At the DFT (PBEsol) level, orthorhombic LaGaAsBi in C2221, no. 20 (constrained to the LaGaSbBi lattice) shows a calculated energy gap of 0.00 eV. According to DFT (r2SCAN), monoclinic MnFePt3Ni3 in C2/m, no. 12 has a calculated energy gap of 0.00 eV.